Calculated properties

| compound | symmetry | theory | result | observed |
|---|---|---|---|---|
| fluorite-type Al2Au | - | DFT (LDA) | density 7.89 g/cm³; states at Fermi level 0.30 per eV per atom | density 7.5 g/cm³ (C1) |
| spinel GeNi2O4 | - | r2SCAN+U | volume 10 Å³ per atom | - |
| Ac3B2La3N7 | Cm, monoclinic | r2SCAN+rVV10 | energy above competing phases 18 meV/atom | - |
| AsCl8Ga | P-4, tetragonal | r2SCAN+D4 | energy of formation -0.9 eV per atom | - |
| LiCa2Pd3 | R-3m | DFT-PBEsol | density 6.20 g/cm³; states at Fermi level 0.40 per eV per atom | - |
| CoPtScZr | F-43m, cubic | DFT-r2SCAN | energy of formation -0.7 eV per atom | - |
| MgNb2O4 | Cm, monoclinic | DFT-r2SCAN | energy of formation -2.7 eV per atom | - |
| Cs2K2S11Ta4 | C2, monoclinic | DFT-r2SCAN | volume 29 Å³ per atom | - |
| BaNi2Ge | R-3m | phonons alone in r2SCAN, at 300 K | mean free path of electrons at 300 K in r2SCAN 5.7 nm | - |
| F6Hg3Ta | P-31m, trigonal | rev-vdW-DF2 | volume 17 Å³ per atom | - |
| ordered Ta0.5Nb0.5B2 | P6/mmm, hexagonal | DFT-r2SCAN | spin polarisation of the current, negative for the minority spin 0.0 %; lowest plasma frequency of any direction 8.62 eV; highest plasma frequency of any direction 8.96 eV; resistivity times mean free path 6.2 10⁻¹⁶ Ω m²; resistivity times mean free path, along the best axis 5.9 10⁻¹⁶ Ω m²; resistivity times mean free path, along the worst axis 6.4 10⁻¹⁶ Ω m² | - |
| Au2YZr | Fm-3m, cubic | DFT-PBEsol | energy of formation -0.6 eV per atom | - |